DFT results

gaseous GaEtCl2, name: dichloro(ethyl)gallium by ωB97M-V without VV10//ωB97X-D3(BJ) → permanent dipole moment (PDM) 3.05 D
isolated system of one neutral sulfur atom and one neutral lutetium atom, state: lowest found, energy reference: free atoms by scalar-relativistic LDA (remark: not checked against measurements) → interaction energy ΔE_int at 2 Å -5.584 eV
Si(110) surface with its remaining dangling bonds terminated by H, reaction GeCl2(g) → GeCl2* (addition to dangling bonds; the Ge atom bridges the two sites) at two bonded surface atoms (bare Si and bare Si), A = 1.25 nm² per surface cell by HSE06-D3(BJ)//r²SCAN+rVV10 with a ωB97M-V cluster correction (remark: not checked against measurements) → E(product) − E(separated reactants) -1.26 eV
α-Al2O3 [R-3c], Sc on Al's site, neutral, 1e20 defects/cm³, averaged over directions by r²SCAN + T-matrix and Boltzmann transport (remark: this method missed its lab check) → lattice thermal conductivity at 300 K with a boundary scattering length of 20 nm 12.0 W m-1 K-1, lattice thermal conductivity at 300 K with a boundary scattering length of 100 nm 19.6 W m-1 K-1, lattice thermal conductivity at 300 K with a boundary scattering length of 1000 nm 28.9 W m-1 K-1
N dangling bond (backed by two Si) with O in place of the N near the interface of Si4O5N2 on Si(001), depth in a-Si4O5N2 = 3.7 Å, relative to interface 2 by DFT (r2SCAN) (remark: one site in one model; not checked against measurements) → passivation reaction energy (negative if exothermic) exchanging atoms with O2 molecules and N2 molecules (Fermi level at mid-gap of Si) -4.48 eV
monoclinic hafnia [P21/c], interstitial Ru, lowest-energy configuration for each charge state by hybrid DFT (HSE06) (remark: the supercell may bias an open shell's anisotropy; not checked against measurements) → shift of the defect formation energy on -1.5% hydrostatic volume change, q = +1, Fermi level pinned at the valence band maximum 170 meV, shift of the defect formation energy on +1.5% hydrostatic volume change, q = +1, Fermi level pinned at the valence band maximum -174 meV, change in defect formation energy at -2% biaxial strain in the (001) plane for charge state +1, with the Fermi level at the VBM 337 meV, change in defect formation energy at +2% biaxial strain in the (001) plane for charge state +1, with the Fermi level at the VBM -320 meV, change in defect formation energy at -1% strain under uniaxial stress along [100], charge state +1, Fermi level at the VBM 71 meV, change in defect formation energy at +1% strain under uniaxial stress along [100], charge state +1, Fermi level at the VBM -72 meV
isolated slab with 6 metal-atom layers built from bulk ferroelectric Pca21 Hf0.5Zr0.5O2 in the (001) orientation, 2 OH⁻ attached to the positive polar surface and 2 H⁺ to the negative one per 53 Å², 1×2 in-plane supercell, polar c axis, Hf planes alternating with Zr planes by r²SCAN+rVV10 (remark: not checked against measurements) → average bond length of OH coordinated to 2 cations on the negatively polarized surface 2.25 angstrom, mean q_Bader of OH bound to 2 cations (P− surface) -0.72 e
Ru(0001) (clean surface), reaction HfCp(NMe2)3 → C11H22HfN3* + H* (by C-H scission; HfCp(NMe2)3 = (cyclopentadienyl)tris(dimethylamido)hafnium) at a full inhibitor layer of benzenethiol (bound by PhSH → C6H5* + S* + ½ H2; 1.9 per nm²), less one molecule per cell,, supercell area 1.57 nm², p_gas = 10 Pa by transition-state theory on r²SCAN+rVV10 (remark: not checked against measurements; with estimated vibrations) → Arrhenius activation energy Ea with the adsorbed state as initial state, T = 250 °C 0.69 eV, log10 of the pre-exponential factor for the reaction from the adsorbed state in s⁻¹ at 250 °C 13.1, log10 of the first-order rate constant for reaction of the adsorbed species, in s⁻¹, at 250 °C 6.5, log10 of the reverse rate constant in s⁻¹ at 250 °C 5.5, log10 of the reaction probability per impingement at T = 250 °C 0.0